{"formula": "ZrSnHf2Si2O12", "sg": "C2", "xc": "DFT-PBE", "remark": "doubtful: it includes the strain energy of another functional's geometry", "energy relative to the composition-weighted average of SnHfSiO6 and ZrHfSiO6 in their P2 forms [meV atom⁻¹]": -0.954}